cubic CaPd4Ag (space group F-43m, No. 216)
functional: DFT-r2SCAN
elastic constant (C11): 168 GPa
elastic constant (C12): 96.5 GPa
elastic constant (C44): 55.5 GPa

cubic PrPd3S4 (space group Pm-3n, No. 223)
functional: DFT-r2SCAN
elastic constant (C11): 158 GPa
elastic constant (C12): 87.5 GPa
elastic constant (C44): 34.7 GPa

orthorhombic Rb7Au5O2 (space group Immm, No. 71)
functional: r2SCAN shifted to the HSE06 gap
refractive index at long wavelengths: 2.12
electronic permittivity: 4.48
refractive index at 589 nm: 2.27
birefringence at long wavelengths: 0.060
birefringence at 589 nm: 0.071
onset of direct absorption at 1 per μm: 2.31 eV

orthorhombic Mn2CoB2 (space group Cmmm, No. 65)
functional: DFT-r2SCAN
formation energy: -0.37 eV per atom

tetragonal NbRu3Al2 (space group P4/mmm, No. 123)
functional: DFT-r2SCAN
computed band gap: 0.00 eV

tetragonal SrAgZnSn2 (space group I-4m2, No. 119)
functional: DFT-r2SCAN
electrons per atom (filled shells, Sn 5p): 3.6
band centre from the Fermi level (filled shells, Sn 5p): -2.68 eV

Y4SnC2S (space group P-6m2)
functional: DFT-r2SCAN
volume: 20.9 Å³ per atom

Sr2Pt3AgIn4 (space group P-4m2)
functional: DFT-r2SCAN
mean Bader charge (Sr): 1.46 e
mean Bader charge (Pt): -1.38 e
mean Bader charge (Ag): -0.46 e
mean Bader charge (In): 0.42 e

Rh2Se (space group Cmcm)
functional: r2SCAN+rVV10
remark: metallic, and in good metals electrons carry most of the heat
bulk over shear modulus: 1.68
longitudinal sound speed: 3.70 km/s
transverse sound speed: 2.13 km/s
mean sound speed: 2.36 km/s
Debye temperature: 268 K
minimum lattice thermal conductivity: 0.64 W/(m K)

monoclinic K3CrS3 (space group C2/m, No. 12)
functional: r2SCAN+rVV10
electron mass (along b): 3.0 m_e
electron mass (along a): 11 m_e

trigonal EuPdTeO6 (space group P312, No. 149)
functional: DFT-r2SCAN
interband ε2 (0.5 eV): 1.9
interband ε2 (0.75 eV): 4.1
interband ε2 (1 eV): 1.0
interband ε2 (1.25 eV): 1.4
interband ε2 (1.5 eV): 1.1
interband ε2 (2 eV): 0.24

monoclinic Cd2SbP2I (space group C2/c, No. 15)
functional: DFT-HSE06
computed band gap: 1.99 eV

tetragonal ZrPTe (space group P4/nmm, No. 129)
functional: r2SCAN+rVV10
volume: 22.8 Å³ per atom

chalcopyrite copper aluminium ditelluride
functional: r2SCAN+rVV10 shifted to the HSE06 gap
refractive index at long wavelengths: 2.84
electronic permittivity: 8.04
refractive index at 589 nm: 3.18
birefringence at long wavelengths: 0.011
birefringence at 589 nm: 0.001
onset of direct absorption at 1 per μm: 2.36 eV
lab value: refractive index = 3.3 (chalcopyrite)

Na2Po (space group Fm-3m)
functional: r2SCAN+rVV10
elastic constant (C11): 31.9 GPa
elastic constant (C12): 12.7 GPa
elastic constant (C44): 11.6 GPa

orthorhombic Ba3MgGa (space group Cmcm, No. 63)
functional: r2SCAN+rVV10
volume: 41.5 Å³ per atom